Calculated properties

Compound & Space group & System & Theory & Total spin magnetic moment of the cell [Bohr magnetons] & Largest on-site spin moment [Bohr magnetons] \\
\hline
rhombohedral In$_{7}$Te$_{10}$ & No. 155 & indium-site iron (site 1 of 3), sublattice concentration 1/14 & HSE06 & 5 & 3.684 \\
VPt$_{3}$S$_{2}$Se$_{6}$ & - & sulfur-site bismuth (next to 3 Pt) in a sheet, sublattice concentration 1/6 & r²SCAN & 2.029 & 1.207 \\